Calculated properties

- Sr4InSi3 (Pmm2): r²SCAN elastic constant (C11) 88.9 GPa, elastic constant (C12) 23.2 GPa, elastic constant (C13) 18.7 GPa, elastic constant (C22) 81.6 GPa, elastic constant (C23) 21.6 GPa, elastic constant (C33) 75.6 GPa
- L21 Ni2HfGa: r²SCAN calculated band gap 0.00 eV